Computed values

Li2Pd3As2O12 [P2/m] by r²SCAN => ΔEf -1.1 eV per atom
CuGe2MnNd [P42/mmc, No. 131] by r²SCAN => volumetric mass density 7.42 g/cc, density of states at the Fermi level 0.405 per eV per atom
Cr2BF9 [P4132] by r²SCAN+U+rVV10 => calculated energy gap 3.6 eV
Ag2Cs2S4Ti [P42/mcm, No. 132] by r²SCAN+rVV10 => magnetic moment 0.0 μB per atom
Rb3AgO2 [Ibam] by r²SCAN => magnetic moment 0.0 μB per atom
Cu2Ni [Immm, No. 71] by r²SCAN => ΔEf 0.0 eV per atom
Ho2(BF4)3F3 [Pc] by HSE => volumetric mass density 4.04 g/cc, energy above the lowest-energy combination of other phases 22 meV per atom
K2O12Sr2W3 [P1, No. 1] by r²SCAN => bulk modulus 29 GPa